Simulation summary

LAK on r2SCAN geometries gives an O atom (bonded to 2 In and 1 Ga; 3.90 Å from the defect) at interstitial H (charge -1; as a hydroxyl; nearest metals Zn at 2.4 Å, Ga at 2.4 Å, Zn at 2.5 Å, In at 2.7 Å and In at 2.8 Å) in amorphous InGaZnO4 (remark: such values missed their lab check; a learned potential made the glass; metals trap two of the electrons, and in HSE06 such forms are almost never as stable as charge +1) a quadrupole coupling C_Q of ¹⁷O of 3.69 MHz. DFT-r2SCAN gives an O atom (bonded to 2 Ga and 1 Zn at 1.84 to 2.01 Å) in amorphous phase of In-Ga-Zn-O with 2:1:1 cation stoichiometry (non-defective cell, melt-quench realization 6) (remark: such values missed their lab check; a learned potential made the glass) a quadrupole coupling C_Q of ¹⁷O of 4.65 MHz and a field-gradient asymmetry η of 0.86. LAK on r2SCAN geometries predicts that an O atom (bonded to 3 Ga at 1.86 to 1.93 Å) in amorphous Ga₂O₃ (a-Ga₂O₃) (non-defective cell, melt-quench realization 1) (remark: such values missed their lab check; a learned potential made the glass) has a quadrupole coupling C_Q of ¹⁷O of 5.72 MHz. LAK on r2SCAN geometries predicts that an O atom (bonded to 1 In and 3 Zn; 3.90 Å from the defect) at an O vacancy (charge +2; the missing O was bonded to 1 Ga and 3 Zn; nearest metals Zn at 2.2 Å, Zn at 2.4 Å, Ga at 2.4 Å, Zn at 2.6 Å and Ga at 3.1 Å) in amorphous phase of In-Ga-Zn-O with 1:1:4 cation stoichiometry (remark: such values missed their lab check; a learned potential made the glass) has a quadrupole coupling C_Q of ¹⁷O of -3.12 MHz.